DFT results

1. AcGaWO6 (P312, #149): HSE calculated smallest direct gap 4.26 eV, calculated band gap including spin-orbit coupling 3.99 eV, calculated lowest direct bandgap including spin-orbit interaction 4.11 eV
2. C13H16N2O2S (P-1, #2): HSE calculated smallest direct gap 3.36 eV, calculated band gap including spin-orbit coupling 3.24 eV
3. TlCuHg2F8 (P-1, #2): HSE calculated smallest direct gap 0.90 eV
4. TlAcFe2O6 (Imm2, #44): HSE calculated smallest direct gap 2.25 eV, calculated band gap including spin-orbit coupling 1.74 eV
5. RbYPo2 (R-3m, #166): r2SCAN+rVV10 calculated smallest direct gap 2.10 eV, calculated band gap including spin-orbit coupling 0.60 eV
6. bromide of Millon's base (P63/mmc, #194): HSE calculated smallest direct gap 2.47 eV, calculated band gap including spin-orbit coupling 2.11 eV, calculated lowest direct bandgap including spin-orbit interaction 2.39 eV
7. MgMnV4O12 (C2, #5): HSE calculated smallest direct gap 2.87 eV
8. TlCeAgS3 (Cmcm, #63): HSE calculated smallest direct gap 1.54 eV, calculated band gap including spin-orbit coupling 1.25 eV, calculated lowest direct bandgap including spin-orbit interaction 1.41 eV
9. NaFeP2O7-II: HSE calculated smallest direct gap 4.11 eV
10. Rb2YNpS4 (P2/m, #10): HSE calculated smallest direct gap 2.02 eV
11. Li7W5O16 (P1, #1): r2SCAN+U calculated smallest direct gap 1.70 eV, calculated band gap including spin-orbit coupling 1.65 eV
12. BaPrCuTe3 (Cmcm): HSE (remark: 4f levels left out) calculated smallest direct gap 1.42 eV, calculated band gap including spin-orbit coupling 0.92 eV, calculated lowest direct bandgap including spin-orbit interaction 1.28 eV
13. Cr2RhWO8 (Cmmm): HSE calculated smallest direct gap 1.22 eV
14. Eu2TiF8 (C2/m, #12): HSE calculated smallest direct gap 0.16 eV
15. NaTl2UCl6 (C2/m, #12): HSE calculated smallest direct gap 2.12 eV
16. Ag2InAsS4 (P1): r²SCAN calculated smallest direct gap 1.01 eV
17. CsLiSeO4 (P31c): r²SCAN calculated smallest direct gap 4.89 eV
18. Tl4NpSe4 (C2/m, #12): HSE calculated smallest direct gap 1.69 eV
19. Cs2Pd(NO2)2Cl2 (P-1, #2): HSE calculated smallest direct gap 4.14 eV, calculated band gap including spin-orbit coupling 3.95 eV
20. K2Ca2US6 (C2/m, #12): HSE calculated smallest direct gap 2.49 eV, calculated band gap including spin-orbit coupling 2.29 eV, calculated lowest direct bandgap including spin-orbit interaction 2.30 eV
21. BaAuS6 (P-1): HSE calculated smallest direct gap 0.84 eV, calculated band gap including spin-orbit coupling 0.59 eV
22. Ti2Ir2BiSb (Pm, #6): HSE calculated smallest direct gap 1.65 eV, calculated band gap including spin-orbit coupling 1.47 eV, calculated lowest direct bandgap including spin-orbit interaction 1.54 eV
23. LiFe(AsO4)(CO3) (P1, #1): HSE calculated smallest direct gap 1.47 eV
24. Ca2BiAt (R-3m, #166): HSE calculated smallest direct gap 1.29 eV, calculated band gap including spin-orbit coupling 0.71 eV, calculated lowest direct bandgap including spin-orbit interaction 0.71 eV
25. CsGdMgTe3 (Cmcm, #63): HSE calculated smallest direct gap 2.52 eV, calculated band gap including spin-orbit coupling 2.04 eV
26. C15H12Cl2N2O3 (Cc, #9): HSE calculated smallest direct gap 3.28 eV, calculated band gap including spin-orbit coupling 3.28 eV
27. Cs3ClF2 (P-3m1, #164): HSE calculated smallest direct gap 6.39 eV, calculated band gap including spin-orbit coupling 6.35 eV
28. Na2RhCuH6 (P-3m1, #164): HSE calculated smallest direct gap 2.00 eV, calculated band gap including spin-orbit coupling 1.70 eV
29. C9H16N2O3 (P-1, #2): HSE calculated smallest direct gap 5.44 eV, calculated band gap including spin-orbit coupling 5.35 eV
30. KAu3TiSe4 (P-43m): r2SCAN+rVV10 calculated smallest direct gap 0.93 eV, calculated band gap including spin-orbit coupling 0.16 eV
31. Ag3RuCl7 (Cm): HSE calculated smallest direct gap 1.09 eV
32. CaMgGeCl6 (P42nm, #102): HSE calculated smallest direct gap 4.78 eV, calculated band gap including spin-orbit coupling 4.70 eV